We ran DD-PBE0 on HSE06 geometries on gallium on a lattice site neighboring gallium on a lattice site (Ga<sub>Si</sub>–Ga<sub>Si</sub>) in diamond cubic Si (Fd-3m, cubic) (charge -1, spin 1/2, about D3d symmetry, nucleus: Si with 4 Si at 2.35 to 2.36 Å, 7.61 Å from the atom with the most spin, mean of 6 alike) (remark: the isotropic part lacks core polarization) and found that its isotropic ²⁹Si hyperfine coupling a is -2.42 MHz and its axial ²⁹Si hyperfine coupling b (A∥ = a + 2b) is -1.01 MHz.

We ran PBEsol on HSE06 geometries on a silicon antisite on the nitrogen site neighboring a nitrogen vacancy defect (Si<sub>N</sub>–Vac<sub>N</sub>) in β-Si<sub>3</sub>N<sub>4</sub> (charge -1, spin 1/2, on the N site with 3 Si at a mean 1.74 Å and the N site with 3 Si at a mean 1.74 Å, about C1 symmetry, nucleus: Si with 3 N at 1.75 to 1.77 Å, with the most spin) (remark: this charge is never the stable one; the isotropic part lacks core polarization) and found that its isotropic ²⁹Si hyperfine coupling a is -667 MHz and its axial ²⁹Si hyperfine coupling b (A∥ = a + 2b) is -35.2 MHz.

We ran hybrid DFT (HSE06) on a silicon vacancy defect neighboring a fluorine interstitial (Vac<sub>Si</sub>–F<sub>i</sub>) in 4H-SiC (4H polytype, charge -1, spin 1, on the hexagonal site of Si, about Cs symmetry, nucleus: Si with 4 C at 1.81 to 1.91 Å, 1.81 Å from the atom with the most spin, mean of 2 alike) (remark: the isotropic part lacks core polarization) and found that its isotropic ²⁹Si hyperfine coupling a is 12.3 MHz and its axial ²⁹Si hyperfine coupling b (A∥ = a + 2b) is -0.26 MHz.

We ran r2SCAN on HSE06 geometries on aluminum on the silicon site (Al<sub>Si</sub>) in Si<sub>2</sub>N<sub>2</sub>O (Cmc2<sub>1</sub>, orthorhombic) (charge 0, spin 1/2, about C1 symmetry, nucleus: Si with 1 O at 1.61 Å and 3 N at 1.71 to 1.76 Å, 1.76 Å from the atom with the most spin, mean of 2 alike) (remark: the isotropic part lacks core polarization) and found that its isotropic ²⁹Si hyperfine coupling a is 24.3 MHz and its axial ²⁹Si hyperfine coupling b (A∥ = a + 2b) is 0.15 MHz.

We ran hybrid DFT (HSE06) on fluorine on the oxygen site neighboring tin on the silicon site (F<sub>O</sub>–Sn<sub>Si</sub>) in low quartz (SiO<sub>2</sub>) (charge 0, spin 1/2, about C1 symmetry, nucleus: Si with 4 O at 1.59 to 1.62 Å, 3.31 Å from the atom with the most spin) (remark: the isotropic part lacks core polarization) and found that its isotropic ²⁹Si hyperfine coupling a is -6.55 MHz and its axial ²⁹Si hyperfine coupling b (A∥ = a + 2b) is -1.37 MHz.

When a vacancy of Ge next to interstitial F in zinc-blende SiGe (F-43m) (an ordered alloy, charge -2, spin 1/2, about Cs symmetry, nucleus: Si with 4 Ge at 2.40 to 2.42 Å, 6.27 Å from the atom with the most spin, mean of 2 alike) is calculated with hybrid DFT (HSE06) (remark: the isotropic part lacks core polarization), the isotropic ²⁹Si hyperfine coupling a is -13.4 MHz and the axial ²⁹Si hyperfine coupling b (A∥ = a + 2b) is -2.18 MHz.